Calculated properties

AlCl3 precursor or gas species adsorbed on hydroxylated anatase TiO2(001), terminal OH site density 4.7/nm², molecular adsorption, coverage 0.78 nm⁻²; HSE06-D3//r²SCAN+rVV10 (remark: not checked against measurements; the real surface's reconstruction is left out); E(adsorbate/surface) − E(surface) − ½E(Al2Cl6) -1.68 eV
individual Ru ad-atom on Ru(0001) whose topmost layer has one in four atoms replaced by Ti; DFT-PBEsol (remark: not checked against measurements; the added element's arrangement is assumed); ΔE_hop, easy direction 0.732 eV
a 4-layer stack of H-MoTe2 in AbA BcB CbC BaB stacking, sites lettered from the bottom, anions in capitals; rev-vdW-DF2 (remark: not checked against measurements); vdW gap d_vdW between layers 1 and 2 from the bottom (atomic plane to atomic plane) 3.441 Å; vdW gap d_vdW between layers 2 and 3 from the bottom (atomic plane to atomic plane) 3.406 Å; vdW gap d_vdW between layers 3 and 4 from the bottom (atomic plane to atomic plane) 3.444 Å
dissociation of adsorbed AlCl3I into AlCl3* and I* on Al-terminated θ-CuAl2(001); r²SCAN+rVV10//rev-vdW-DF2 (remark: the same calculation in rev-vdW-DF2 missed its lab check; the top lies below the separated reactants or products); activation barrier relative to the adsorbed reactant -0.01 eV
amorphous GaZnO_x (Ga/Zn = 1/1), Ga atom (neighbours O at 1.82, 1.85, 1.86 and 1.93 Å; nearest metal Ga at 2.83 Å; 4.56 Å from the defect) at an O vacancy (charge +1; the missing O was bonded to 2 Ga and 1 Zn; nearest metals Ga at 1.8 Å, Zn at 2.1 Å, Ga at 2.6 Å, Zn at 3.2 Å and Ga at 3.5 Å); LAK on r²SCAN geometries (remark: a learned potential made the glass; this form is never the stable one in HSE06); s contribution to the local spin moment in the PAW sphere 0.005 electrons; α minus β p-electron population in the atom's PAW sphere 0.005 electrons; spin-up minus spin-down d occupation in the atom's PAW sphere 0.001 electrons
non-crystalline In–Ga–Zn oxide with [In]:[Ga]:[Zn] = 3:1:2, Zn atom (bonded to 5 O at 2.02 to 2.12 Å), quenched structure 4, no defects; r²SCAN with semicore states (remark: such values missed their lab check; a learned potential made the glass); electric quadrupole interaction constant C_Q(⁶⁷Zn) -18.1 MHz
Ti(CH3NCH2)(N(CH3)2) adsorbed on N/Ti-terminated TiN(100); rev-vdW-DF2; sum of net atomic Bader charges over the adsorbate -0.17 e; ΔΦ_ads at an area of 1.07 nm² per adsorbate -0.12 eV; highest harmonic wavenumber of the adsorbate 2998 1/cm
amorphous InGaZnO4 with a low mass density of 5.53 g cm⁻³, O atom (bonded to 2 Ga and 1 Zn; to 1 In, 2 Ga and 1 Zn without the defect; 3.92 Å from the defect) at an O vacancy holding one H (charge -1; as H on metal; the missing O was bonded to 2 In and 1 Zn; nearest metals Zn at 1.7 Å, In at 1.7 Å, In at 2.3 Å, Zn at 3.2 Å and In at 3.3 Å); LAK on r²SCAN geometries (remark: such values missed their lab check; a learned potential made the glass; metals trap two of the electrons, and in HSE06 such forms are almost never as stable as charge +1; the sign means little, as η is near 1); electric quadrupole coupling constant C_Q of the O-17 nucleus 2.53 MHz
a single Mo adatom on fcc Co(100); transition-state theory on r²SCAN+rVV10 with RPBE's prefactor (remark: this method missed its lab check on barriers; the prefactor is assumed, and may be tenfold off); exchange rate per path with a surface atom at 25 °C 1.4e-09 s⁻¹; exchange rate per path with a surface atom at 100 °C 2.5e-05 s⁻¹; exchange rate per path with a surface atom at 250 °C 1.8 s⁻¹; exchange rate per path with a surface atom at 400 °C 880 s⁻¹
α-quartz silica [P3_221], C_O, charge +2, atom: O with 1 C at 1.28 Å and 1 Si at 1.79 Å, 1.2 Å from the defect; DFT-r2SCAN; net Bader charge on O in the ground state -1.27 e; shift in the QTAIM atomic charge of O from its value in the defect-free crystal 0.35 e
H-for-N substitution in a suspended h-BN monolayer; dielectric-dependent range-separated hybrid r²SCAN (remark: the conduction band edge is a weakly bound state; such values missed their lab check); (+2/+1) level's depth below the conduction band minimum 7.06 eV; (+1/0) level's depth below the conduction band minimum 6.24 eV; (0/-1) level's depth below the conduction band minimum 0.96 eV
gas-phase ion-pair dissociation e⁻ + CHBr3 → CBr3⁺ + H⁻ + e⁻; B2GP-PLYP-D3(BJ)//ωB97X-D3(BJ) (remark: not checked against measurements); reaction threshold energy from thermochemistry at 0 K 11.11 eV